{"compound": "amorphous Si2N2O surface terminated with 1.7 NH2, 3.4 OH and 3.4 NH groups per nm²", "system": "reaction OH* + BuSH → SBu* + H2O (BuSH = butanethiol), 1.18 nm² cell, gas at 10 Pa", "method": "transition-state theory on HSE06-D3(BJ)//r2SCAN+rVV10", "remark": "r2SCAN+rVV10 missed its lab check on sticking probabilities; its edge-sharing tetrahedra may be unusually reactive; one patch of a glass that a learned potential made; the slab has a lower form; with estimated vibrations", "log10 of the net rate per site in s⁻¹, ignoring competing reactions (150 °C)": -12.0, "log10 of the net rate per site in s⁻¹, ignoring competing reactions (250 °C)": -10.0, "log10 of the net rate per site in s⁻¹, ignoring competing reactions (350 °C)": -8.6, "log10 of the net rate per site in s⁻¹, ignoring competing reactions (450 °C)": -7.6}